First-principles data

With PBEsol+DMFT, we obtain for CoCu8 (I4/mmm, no. 139) a largest persistent d-electron local moment in the paramagnet of 1.246 μ_B, a largest instantaneous d-shell moment m_inst of 1.675 μ_B and a quasiparticle mass enhancement factor m*/m_b of 3.101.

Calculations on a neutral Fe vacancy in FePt2Ni (P4mm) (32-atom cell) with PBEsol+DMFT yield a largest persistent d-electron local moment in the paramagnet of 2.590 μ_B and a largest instantaneous d-shell moment m_inst of 2.810 μ_B.

Calculations on a film with its surfaces parallel to the (10-10) planes of Ca3MnGa3Ge2 (about 12 Å thick, orientation given in the ordered crystal's axes, with strontium in place of the outermost calcium) with PBEsol+DMFT yield a largest persistent d-electron local moment in the paramagnet of 3.253 μ_B and a largest instantaneous d-shell moment m_inst of 3.426 μ_B.

With PBEsol+DMFT, we obtain for neutral aluminum on the cobalt site in RuCoNi2Al4 (P4/mmm, no. 123) (32-atom supercell) a largest persistent d-electron local moment in the paramagnet of 0.301 μ_B and a largest instantaneous d-shell moment m_inst of 1.343 μ_B.